Simulation summary

Task: estimate the r2SCAN+rVV10 result for rubidium lead bromide in #62.
Answer: mean Bader charge (Rb) 0.85 e, mean Bader charge (Pb) 1.18 e and mean Bader charge (Br) -0.68 e

Task: estimate the r2SCAN+rVV10 result for BaCaPBr in #160.
Answer: hole mass (in the ab plane) 3.2 m_e and hole mass (along c) 5.6 m_e

Q: What does DFT (r2SCAN) give for NaPtIrO4 in Imma?
A: The cohesive energy with spin-orbit coupling is 4.42 eV/atom.

Q: What does r2SCAN+U give for nickel phosphate in #2?
A: The log moment slope with log volume is 0.07 and the hydrostatic bulk modulus is 92.3 GPa.